r²SCAN+rVV10 predicts that BaIrAs (P213) has a ρ_calc of 9.07 g/cm3, a formation energy with respect to competing phases of -18 meV per atom, a cohesion energy of 5.21 eV per atom and a DOS at the Fermi level of 0.26 per eV per atom.